First-principles data

| crystal | case | method | remark | N-N bond length within the adsorbate [Å] | N-O bond length within the adsorbate [Å] |
|---|---|---|---|---|---|
| N$_2$O on the (111) surface of iridium precovered with 7.8 chlorine atoms per nm² | 1.03 nm² of surface per periodic cell | rev-vdW-DF2 | the search may have missed a lower arrangement of the layer | 1.14 | 1.19 |